amorphous InGaZnO4 of low density (5.24 g/cm³), O atom (bonded to 2 In, 1 Ga and 1 Zn; 3.09 Å from the defect) at an O vacancy holding one H (charge -1; as H on metal; the missing O was bonded to 2 In and 1 Ga; nearest metals In at 1.6 Å, In at 2.0 Å, In at 2.9 Å, In at 3.5 Å and Ga at 3.5 Å) by LAK on r2SCAN geometries (remark: such values missed their lab check; a learned potential made the glass; metals trap two of the electrons, and in HSE06 such forms are almost never as stable as charge +1) => quadrupole coupling C_Q of ¹⁷O 1.75 MHz